When Ba3BiAsS8 [#156] is calculated with PET-OMat-S (machine-learned potential) (remark: doubtful: the cell and its end members may not have kept one structure), the energy of mixing from Ba3As2S8 and Ba3Bi2S8 in the P-3m1 structure is 8.800 meV/atom.